rev-vdW-DF2 predicts that Pb6SSe2Te3 (P3m1) (remark: doubtful: it includes the strain energy of another functional's geometry) has an energy of formation of -0.26 eV/atom.
PBE predicts that ordered Ba0.5Sr0.5TiO3 (Amm2) has an energy of formation of -3.15 eV/atom.
r2SCAN+rVV10 gives strontium hafnium tin oxide (Sr2HfSnO6) (P4/mcc) (remark: doubtful: it includes the strain energy of another functional's geometry) an energy of formation of -3.22 eV/atom.
optB88-vdW gives magnesium hafnium silicide (MgHf11Si8) (P4/m) (remark: doubtful: it includes the strain energy of another functional's geometry) an energy of formation of -0.73 eV/atom.